Computed values

r2SCAN+SOC run on TaPbSe2 (#194) finished: energy of formation = -0.8 eV/atom
optB88-vdW run on Mn2CoMg (#216) (remark: not the ground state; doubtful: it includes the strain energy of another functional's geometry) finished: energy of formation = 0.3 eV/atom
vdW-DF2 run on Li2MoS4 (I-42m) finished: energy of formation = -1.2 eV/atom
DFT (PBEsol) run on Sc4FeCu3 (#47) finished: energy of formation = -0.2 eV/atom
r2SCAN+rVV10 run on C3H3BrN2Se3 (#11) finished: energy of formation = 0.2 eV/atom
DFT (PBEsol) run on MnTaMoIr (F-43m) finished: energy of formation = -0.2 eV/atom
r2SCAN meta-GGA run on Y2Ni5Si2 (P4/mmm) finished: energy of formation = -0.6 eV/atom
vdW-DF-cx run on Zr5In2Sn (#139) (remark: doubtful: it includes the strain energy of another functional's geometry) finished: energy of formation = -0.4 eV/atom
r2SCAN+rVV10 run on Zr4S4Se3Te (P3m1) (remark: doubtful: it includes the strain energy of another functional's geometry) finished: energy of formation = -1.6 eV/atom
HSE06 hybrid DFT run on HfZr3Co4Pt4In4 (P-43m) (remark: doubtful: it includes the strain energy of another functional's geometry) finished: energy of formation = -0.9 eV/atom
DFT (PBEsol) run on Co2CuPtPd2Si6 (#6) (remark: doubtful: the cells may differ in a second way, such as a distortion that only some of them made, so their differences needn't come from the stated change) finished: energy of formation = -0.4 eV/atom
MACE-MPA-0 (machine-learned potential) run on CuCrSnSe4 (#74) finished: energy of formation = -0.4 eV/atom
RPA@r2SCAN run on CaZnOS (#186) (remark: doubtful: it includes the strain energy of another functional's geometry) finished: energy of formation = -2.2 eV/atom
PET-MAD-S 1.6+D3(BJ) (machine-learned potential) run on SnCl3Br (#31) finished: energy of formation = -1.1 eV/atom
PET-OMat-S (machine-learned potential) run on PbGe11Si2 (#160) finished: energy of formation = 0.1 eV/atom
PET-OMat-S (machine-learned potential) run on RePd7Pt (Imm2) finished: energy of formation = 0.0 eV/atom
DFT (PBEsol) run on Sr2Lu2O5 (#123) finished: energy of formation = -3.1 eV/atom
DFT (PBEsol) run on TiNb4N5 (#12) finished: energy of formation = -1.4 eV/atom
vdW-DF-cx run on MnIr2Al4 (R-3m) finished: energy of formation = -0.7 eV/atom
rev-vdW-DF2 run on VSeTe (#164) finished: energy of formation = -0.5 eV/atom
PET-MAD-S 1.6+D3(BJ) (machine-learned potential) run on Na4ZnAs2 (#166) finished: energy of formation = -0.6 eV/atom
optB88-vdW run on CaGeTe2 (#123) (remark: doubtful: it includes the strain energy of another functional's geometry) finished: energy of formation = -0.9 eV/atom
HSE06 hybrid DFT run on TlPbGeO3F (#187) finished: energy of formation = -1.3 eV/atom
LAK run on TiIrGe (Pnma) (remark: doubtful: it includes the strain energy of another functional's geometry) finished: energy of formation = -0.8 eV/atom
MACE-MPA-0 (machine-learned potential) run on CsLuCl2Br2 (#160) finished: energy of formation = -2.1 eV/atom
DFT (PBEsol) run on Cu2ScAlSe4 (#121) finished: energy of formation = -0.8 eV/atom
DFT (PBEsol) run on Ni2Ge3 (#15) finished: energy of formation = -0.2 eV/atom
DFT-LDA run on ordered PbS0.25Se0.75 (#123) (remark: doubtful: it includes the strain energy of another functional's geometry) finished: energy of formation = -0.5 eV/atom
HSE06 hybrid DFT run on Pb2HgSnS4 (#25) (remark: doubtful: it includes the strain energy of another functional's geometry) finished: energy of formation = -0.3 eV/atom
rVV10 run on MnMoO4 (C2/c) (remark: not the ground state) finished: energy of formation = -2.0 eV/atom; vs measured: MnMoO4 (C2/m): formation enthalpy -284.8 kcal/mol, or -2.058 eV/atom (298 K, solution calorimetry)
DFT-LDA run on MgCdZn2S4 (R3m) (remark: doubtful: it includes the strain energy of another functional's geometry) finished: energy of formation = -1.0 eV/atom
HSE06 hybrid DFT run on LuFeC2 (#129) (remark: doubtful: it includes the strain energy of another functional's geometry) finished: energy of formation = -0.1 eV/atom